TiMnIrSn [F-43m] was studied in HSE06, where its calculated energy band gap equals 0.0 eV.